| Crystal | System | Theory | Remark | Result |
|---|---|---|---|---|
| a-InGaZnO4 (low density, 5.24 g/cc) | O atom (bonded to 2 Ga and 1 Zn at 1.81 to 1.95 Å), melt-quench model no. 8, without defects | r2SCAN with semicore states | such values missed their lab check; a learned potential made the glass | ¹⁷O quadrupolar coupling constant C_Q 3.97 MHz |
| a-In–Ga–Zn–O with cation ratio In:Ga:Zn = 2:1:1 | O atom (bonded to 3 In and 1 Zn; 3.40 Å from the defect) at an O vacancy (charge +2; the missing O was bonded to 1 In, 1 Ga and 2 Zn; nearest metals Zn at 1.9 Å, In at 2.4 Å, Zn at 2.8 Å, Ga at 2.8 Å and Ga at 3.6 Å) | LAK on r2SCAN geometries | such values missed their lab check; a learned potential made the glass; includes a lasting rearrangement of the glass | ¹⁷O quadrupolar coupling constant C_Q 2.09 MHz |
| a-In–Ga–Zn–O with cation ratio In:Ga:Zn = 1:3:2 | O atom (bonded to 2 Ga and 2 Zn; 3.83 Å from the defect) at an O vacancy (charge +2; the missing O was bonded to 2 In, 1 Ga and 1 Zn; nearest metals In at 2.1 Å, Ga at 2.2 Å, Zn at 2.5 Å, Zn at 3.6 Å and In at 3.6 Å) | r2SCAN | such values missed their lab check; a learned potential made the glass | ¹⁷O quadrupolar coupling constant C_Q -3.14 MHz; quadrupolar asymmetry parameter ηQ 0.48 |
| a-In–Ga–Zn–O with cation ratio In:Ga:Zn = 3:1:2 | O atom (bonded to 2 In and 1 Ga; 3.05 Å from the defect) at an O vacancy (charge +2; the missing O was bonded to 2 In and 2 Zn; nearest metals Zn at 2.1 Å, In at 2.4 Å, In at 2.5 Å, Zn at 2.5 Å and In at 3.2 Å) | r2SCAN | such values missed their lab check; a learned potential made the glass | ¹⁷O quadrupolar coupling constant C_Q 4.45 MHz; quadrupolar asymmetry parameter ηQ 0.27 |
| a-In–Ga–Zn–O with cation ratio In:Ga:Zn = 3:1:1 | O atom (bonded to 4 In; 2.53 Å from the defect) at an O vacancy holding one H (charge -1; as H on metal; the missing O was bonded to 2 In and 1 Zn; nearest metals Ga at 1.1 Å, Zn at 1.8 Å, Zn at 2.0 Å, In at 3.3 Å and Zn at 3.4 Å) | LAK on r2SCAN geometries | such values missed their lab check; a learned potential made the glass; it may ionize in a larger cell; metals trap two of the electrons, and in HSE06 such forms are almost never as stable as charge +1 | ¹⁷O quadrupolar coupling constant C_Q 1.86 MHz |
| amorphous In-Ga-Zn oxide (In:Ga:Zn = 2:2:1) | O atom (bonded to 1 In and 2 Ga; 2.77 Å from the defect) at interstitial H (charge -1; as H on metal; nearest metals In at 1.9 Å, In at 1.9 Å, Zn at 3.0 Å, Ga at 3.3 Å and In at 3.4 Å) | LAK on r2SCAN geometries | such values missed their lab check; a learned potential made the glass; usually not the lowest form at this charge | ¹⁷O quadrupolar coupling constant C_Q 4.77 MHz |